| formula | symmetry | functional | result |
|---|---|---|---|
| Ni₆InSi | P4/mmm | r2SCAN | nearest neighbours (Ni–Ni) 2.41 Å; nearest neighbours (Ni–Si) 2.41 Å; nearest neighbours (Ni–In) 2.55 Å |
| CdPuCl₆ | C2/m | r2SCAN+rVV10 shifted to the HSE06 gap | computed onset above band gap 0.04 eV; onset of direct absorption at 10 per μm 3.46 eV; direct absorption at 589 nm 0.00 per μm; efficiency of an ideal solar cell 0.5 μm thick by direct absorption 9.3 % |